Computed values

cubic CuSn2 [Fm-3m], gallium at the tin position, 1/16 substitution by r2SCAN (remark: doubtful: it includes the strain energy of another functional's geometry) -> substitution energy -0.1 eV